{"formula": "Cu2B2SSe3", "sg": "C2", "case": "zinc substituting for copper, 1 in 8", "xc": "r²SCAN", "substitution energy [eV]": 1.4}
{"formula": "Mg9Si5", "sg": "P63/m", "case": "Pb substituting for Mg (4-fold site), 1 in 18", "xc": "HSE06", "substitution energy [eV]": 1.6}
{"formula": "MoN", "sg": "P3m1", "case": "antimony substituting for molybdenum, 1 in 18", "xc": "PET-OMat-S (machine-learned potential)", "substitution energy [eV]": 4.3}
{"formula": "ZrNb3C3", "sg": "R3m", "case": "hafnium substituting for zirconium, 1 in 4", "xc": "HSE06", "substitution energy [eV]": 0.0}
{"formula": "Cd5ZnSeTe5", "sg": "Cm", "case": "Sb substituting for Te (site 1 of 5), 1 in 15", "xc": "GAM", "remark": "doubtful: it includes the strain energy of another functional's geometry", "substitution energy [eV]": 1.6}
{"formula": "La4YSe5", "sg": "I4/mmm", "case": "phosphorus substituting for selenium (next to 6 La), 1 in 25", "xc": "MACE-MPA-0 (machine-learned potential)", "substitution energy [eV]": 0.4}
{"formula": "RuCo2Ni3Al6", "sg": "Pmm2", "case": "copper substituting for nickel (next to 8 Al, 5 Ni and 1 Ru), 1 in 6", "xc": "PET-OMat-S (machine-learned potential)", "substitution energy [eV]": 0.8}
{"formula": "L12 Pt3Sn", "sg": "Pm-3m", "case": "silver substituting for tin, 1 in 8", "xc": "vdW-DF2", "substitution energy [eV]": 0.9}
{"formula": "Hf3ZrO", "sg": "P1", "case": "phosphorus substituting for oxygen (next to 5 Hf and 1 Zr), 1 in 6", "xc": "GAM", "remark": "doubtful: it includes the strain energy of another functional's geometry", "substitution energy [eV]": 3.9}
{"formula": "Al6C3N2", "sg": "R-3m", "case": "bismuth substituting for aluminum (next to 3 C), 1 in 18", "xc": "r²SCAN", "substitution energy [eV]": 7.1}
{"formula": "double perovskite MgLa2ZrO6", "case": "scandium substituting for zirconium, 1 in 4", "xc": "PET-OMat-S (machine-learned potential)", "substitution energy [eV]": 1.6}
{"formula": "MgCoGe", "sg": "P4/nmm", "case": "rhodium substituting for cobalt, 1 in 8", "xc": "AM05", "remark": "doubtful: it includes the strain energy of another functional's geometry", "substitution energy [eV]": -0.6}
{"formula": "IrRh3", "sg": "I4/mmm", "case": "Ru substituting for Rh (site 1 of 2), 1 in 24", "xc": "PBEsol", "substitution energy [eV]": 0.1}
{"formula": "SrCa2WN4", "sg": "Pmn21", "case": "barium substituting for strontium, 1 in 4", "xc": "BLYP", "remark": "doubtful: it includes the strain energy of another functional's geometry", "substitution energy [eV]": 0.3}
{"formula": "Sc2In3AlN6", "sg": "P31m", "case": "arsenic substituting for nitrogen (next to 3 In and 1 Sc), 1 in 18", "xc": "PET-OMat-S+D3(BJ) (machine-learned potential)", "substitution energy [eV]": 2.1}
{"formula": "CdCN2", "sg": "R-3m", "case": "Zn substituting for Cd, 1 in 8", "xc": "LDA", "remark": "doubtful: it includes the strain energy of another functional's geometry", "substitution energy [eV]": -0.4}
{"formula": "TaMoN", "sg": "P4/nmm", "case": "gold substituting for molybdenum, 1 in 8", "xc": "HSE06", "substitution energy [eV]": 2.7}
{"formula": "HfNb2C2", "sg": "C2/m", "case": "zirconium substituting for hafnium, 1 in 7", "xc": "vdW-DF3-opt2", "remark": "doubtful: it includes the strain energy of another functional's geometry", "substitution energy [eV]": 0.0}
{"formula": "CoAu3Al6", "sg": "P3m1", "case": "Cd substituting for Au (next to 7 Al), 1 in 12", "xc": "PBEsol", "substitution energy [eV]": 2.0}
{"formula": "MgPb6S7", "sg": "P-1", "case": "phosphorus substituting for sulfur (site 4 of 4), 1 in 14", "xc": "PET-OMAD-S (machine-learned potential)", "substitution energy [eV]": 1.7}
{"formula": "EuH2C2O6", "sg": "Amm2", "case": "silicon substituting for carbon (site 1 of 3), 1 in 8", "xc": "r²SCAN", "substitution energy [eV]": -1.0}
{"formula": "VWSi4", "sg": "P4/mmm", "case": "gallium substituting for silicon (next to 5 Si, 1 V and 4 W), 1 in 16", "xc": "PBEsol", "substitution energy [eV]": 1.0}
{"formula": "Ti2MoNi9", "sg": "P4/mmm", "case": "iron substituting for nickel (site 3 of 4), 1 in 36", "xc": "PBEsol", "substitution energy [eV]": -0.3}
{"formula": "Cu2ZnSiS4", "sg": "Pmn21", "case": "Ti substituting for Si, 1 in 4", "xc": "MACE-MPA-0 (machine-learned potential)", "substitution energy [eV]": -1.6}